crystal & symmetry & system & theory & result & lab value \\
\hline
Mg2Hf3O8 & No. 186 & - & SevenNet-0 (machine-learned potential) & enthalpy of formation -3.24 eV per atom & - \\
HfSn2Se6 & No. 12 & - & MACE-MPA-0+D3(BJ) (machine-learned potential) & enthalpy of formation -0.70 eV per atom & - \\
gadolinium scandate & No. 62 & (001)-oriented surface, 10.9 Å film & DFT-PBEsol & mean nearest-neighbour (NN) spacing 2.092 angstrom; film thickness measured between the outermost atomic centers 9.736 angstrom; shortest interatomic distance 1.987 angstrom & - \\
9R-zinc sulfide & - & (11-20)-oriented surface, 5.6 Å film & DFT-HSE06 & calculated Eg 3.88 eV & bulk ZnS (phase not stated): band gap 3.67 eV (bulk) \\
C14 HfAl2 & No. 194 & Zr substituting for Hf, 1 in 12 & DFT-r2SCAN & cell length a 5.226 angstrom; c-axis length 8.659 angstrom; mean dopant-site bond length (CN = 16) 3.116 angstrom; atomic volume change ΔΩ/Ω0 0.257 % & - \\
MgCdInGa3O8 & No. 160 & - & DFT-PBEsol & cell volume per atom 11.6 Å³ per atom & - \\
wurtzite cadmium telluride & - & (11-20)-oriented surface, 11.6 Å film & PBE+D3(BJ) & CBM depth below vacuum 3.96 eV & CdTe (F-43m): electron affinity 4.5 eV (300 K) \\
In3GaAlSb5 & No. 160 & (11-20)-oriented surface, 9.0 Å film & DFT-PBEsol & VBM depth below vacuum 4.65 eV & - \\